Li₃ScRh₂O₆ (#12) by r2SCAN shifted to the HSE06 gap => principal refractive index at 589 nm (axis inclined 35° to c) 2.15, refractive index at 589 nm in a direction 49° from the a axis 2.37, refractive index along the b axis at 589 nm 2.42
Y₃Ni₄Al₂ (#12) by DFT (r2SCAN) => yttrium 4d occupation number per atom 2.1, centroid of the occupied Y 4d PDOS (E_F = 0) -2.21 eV, nickel 3d occupation number per atom 8.9, centroid of the occupied Ni 3d PDOS (E_F = 0) -1.99 eV, aluminum 3p occupation number per atom 2.5, centroid of the occupied Al 3p PDOS (E_F = 0) -2.76 eV